Simulation summary

PET-OMAD-S (machine-learned potential) run on MgPbO2, sheet, +3% biaxial strain in its plane finished: energy relative to the unstrained cell = 18.63 meV/atom, mean in-plane stress, positive in tension = 2.376 N/m
SevenNet-l3i5 (machine-learned potential) run on CrFeNi2 [Pmmm], +1.6% biaxial strain in the (001) plane finished: energy relative to the unstrained cell = 6.214 meV/atom, mean in-plane stress, positive in tension = 5.619 GPa
GFN1-xTB (tight binding) run on MoS4W [P-6m2], +1% (0001) biaxial strain (remark: doubtful: it relaxed to a cell whose proportions differ from the given one's by over 8%) finished: energy relative to the unstrained cell = 2.267 meV/atom, mean in-plane stress, positive in tension = 2.067 GPa
SevenNet-l3i5+D3(BJ) (machine-learned potential) run on Li2NbO6Ta [R3], -2% (0001) biaxial strain finished: energy relative to the unstrained cell = 5.723 meV/atom, mean in-plane stress, positive in tension = -4.358 GPa
MACE-MPA-0 (machine-learned potential) run on GaIn3O6 [R3], +2% biaxial (0001) strain at constant perpendicular cell length finished: energy relative to the unstrained cell = 11.90 meV/atom, mean in-plane stress, positive in tension = 7.406 GPa
MACE-MPA-0 (machine-learned potential) run on Al2O5Sn [Cmcm], +0.8% (001) biaxial strain finished: energy relative to the unstrained cell = 1.261 meV/atom, mean in-plane stress, positive in tension = 2.215 GPa
SevenNet-l3i5 (machine-learned potential) run on Ag2NiSn [Pmm2], +1.5% (001) biaxial strain finished: energy relative to the unstrained cell = 2.180 meV/atom, mean in-plane stress, positive in tension = 1.353 GPa
r2SCAN meta-GGA run on aluminium antimonide, -1.6% uniaxial deformation along [110] finished: energy relative to the unstrained cell = 2.070 meV/atom, uniaxial stress, positive in tension = -1.417 GPa
DFT (PBEsol) run on wurtzite BeO [P63mc], +2.25% shear strain between [0001] and [11-20] finished: energy relative to the unstrained cell = 1.487 meV/atom, shear stress = 3.078 GPa
DFT (PBE) run on Cs4InVP4 [I222], +4.5% shear strain between [010] and [100] finished: energy relative to the unstrained cell = 3.241 meV/atom, shear stress = 0.640 GPa
PET-OMat-S (machine-learned potential) run on TaNbMo2Ir4Si4 [Pm], -1.6% biaxial strain in the (001) plane finished: energy relative to the unstrained cell = 9.818 meV/atom, mean in-plane stress, positive in tension = -6.887 GPa
GFN1-xTB (tight binding) run on GaInP2 [P3m1], +4.5% biaxial (0001) strain at constant perpendicular cell length finished: energy relative to the unstrained cell = 43.88 meV/atom, mean in-plane stress, positive in tension = 5.853 GPa
PET-OMat-S (machine-learned potential) run on Ni4GeSi3 [Pm], -2.4% biaxial strain in the (001) plane finished: energy relative to the unstrained cell = 10.83 meV/atom, mean in-plane stress, positive in tension = -5.930 GPa
rigid-ion Morse (force field) run on Ba2O6TiZr [Fm-3m], +0.5% uniaxial deformation along [001] finished: energy relative to the unstrained cell = 0.194 meV/atom, uniaxial stress, positive in tension = 0.897 GPa
r²SCAN+D3(BJ)-ATM run on Ba3O9SnTi2 [Cmmm], +2.4% [100] uniaxial strain, lateral dimensions fixed finished: energy relative to the unstrained cell = 7.498 meV/atom, uniaxial stress, positive in tension = 7.449 GPa
PET-OMAD-S (machine-learned potential) run on RhRu2 [Cmcm], -2% (100) biaxial strain finished: energy relative to the unstrained cell = 22.39 meV/atom, mean in-plane stress, positive in tension = -13.82 GPa
PET-MAD-S 1.6 (machine-learned potential) run on ZrNi4As2 [P42/mnm], +2% biaxial strain in the (001) plane finished: energy relative to the unstrained cell = 6.266 meV/atom, mean in-plane stress, positive in tension = 3.693 GPa
PET-OMat-S (machine-learned potential) run on LaNiSi [I4_1md], -4.5% (001) biaxial strain finished: energy relative to the unstrained cell = 22.28 meV/atom, mean in-plane stress, positive in tension = -3.947 GPa
DFT (PBEsol) run on Hg4Se3Te3Zn2 [Pm], +1% (100) biaxial strain finished: energy relative to the unstrained cell = 1.188 meV/atom, mean in-plane stress, positive in tension = 0.676 GPa
r2SCAN meta-GGA run on Mg2O6SiSn [R3], +2.4% uniaxial deformation along [0001] finished: energy relative to the unstrained cell = 4.608 meV/atom, uniaxial stress, positive in tension = 6.084 GPa
DFT (PBE) run on VTaC2 [P-6], -2.4% biaxial strain in the (11-20) plane finished: energy relative to the unstrained cell = 10.84 meV/atom, mean in-plane stress, positive in tension = -5.963 GPa
PBE+D3(BJ) run on HfS4Sn [P-3m1], +1% [11-20] uniaxial strain, lateral dimensions fixed finished: energy relative to the unstrained cell = 0.920 meV/atom, uniaxial stress, positive in tension = 1.315 GPa
Stillinger-Weber (force field) run on Cd4Te5Zn [Imm2], -1.5% (001) biaxial strain finished: energy relative to the unstrained cell = 3.074 meV/atom, mean in-plane stress, positive in tension = -1.012 GPa
PET-OMAD-S (machine-learned potential) run on AlBiLaO6Sc [R3], -3.6% [1-100] uniaxial strain, lateral dimensions fixed finished: energy relative to the unstrained cell = 13.66 meV/atom, uniaxial stress, positive in tension = -9.376 GPa
DFT (PBEsol) run on CdMg3O6Zn2 [Cm], -3% uniaxial deformation along [010] finished: energy relative to the unstrained cell = 4.069 meV/atom, uniaxial stress, positive in tension = -3.420 GPa
MACE-MPA-0 (machine-learned potential) run on tetragonal yttrium oxide chloride [P4/nmm], -1.5% (001) biaxial strain finished: energy relative to the unstrained cell = 2.815 meV/atom, mean in-plane stress, positive in tension = -1.842 GPa
MACE-MPA-0 (machine-learned potential) run on BrClCo, nanosheet, +0.5% in-plane biaxial strain finished: energy relative to the unstrained cell = 0.338 meV/atom, mean in-plane stress, positive in tension = 0.281 N/m
MACE-MPA-0 (machine-learned potential) run on CMn2ReSn [P4/mmm], +1% biaxial (001) strain at constant perpendicular cell length finished: energy relative to the unstrained cell = 2.098 meV/atom, mean in-plane stress, positive in tension = 2.542 GPa
PET-MAD-S 1.6 (machine-learned potential) run on NiAs-type AuSn, -1.5% (11-20) biaxial strain finished: energy relative to the unstrained cell = 3.112 meV/atom, mean in-plane stress, positive in tension = -1.478 GPa
Stillinger-Weber (force field) run on CdHgSTe [Pmm2], +2% (001) biaxial strain finished: energy relative to the unstrained cell = 4.449 meV/atom, mean in-plane stress, positive in tension = 1.224 GPa
DFT-LDA run on AlGa2N3 [P3m1], +1.6% uniaxial deformation along [0001] finished: energy relative to the unstrained cell = 3.350 meV/atom, uniaxial stress, positive in tension = 6.188 GPa
PET-OMat-S+D3(BJ) (machine-learned potential) run on rutile-type zirconium(IV) oxide, -0.75% (001) biaxial strain finished: energy relative to the unstrained cell = 1.495 meV/atom, mean in-plane stress, positive in tension = -2.501 GPa